First-principles data

r²SCAN gives Nb3Mn8Al5 [I4/mmm] a mass per unit volume of 5.96 g cm⁻³, an E_hull (compound itself excluded from the hull) of 3 meV atom⁻¹, an E_coh per atom of 4.20 eV atom⁻¹ and a DOS(EF) of 0.50 per eV per atom. r²SCAN gives GaPaRu2 [P63/mmc] a mass per unit volume of 12.01 g cm⁻³, an E_coh per atom of 5.95 eV atom⁻¹ and a DOS(EF) of 0.561 per eV per atom. PBE gives F3H3MgO [R3c] a calculated bandgap of 6.48 eV. r²SCAN predicts that BaO5PdRu [Cmcm] has an average volume per atom of 13.7 Å³ per atom. r²SCAN predicts that NaNi2S2 [I4/mmm] has a magnetization M of 0.00 μB/atom. r²SCAN gives CuIrS4 [P21/c] a mass per unit volume of 6.75 g cm⁻³, an E_coh per atom of 4.14 eV atom⁻¹ and a DOS(EF) of 0.20 per eV per atom. PBEsol+DMFT at 600 K gives CrNbO6V [P42nm] (double counting: following, kelvin: 600) a relative spectral weight of the magnetic ions at the poorer edge of that gap of 77 %. HSE06 predicts that monoclinic HO2Tm (remark: 4f levels left out) has a calculated bandgap of 5.70 eV.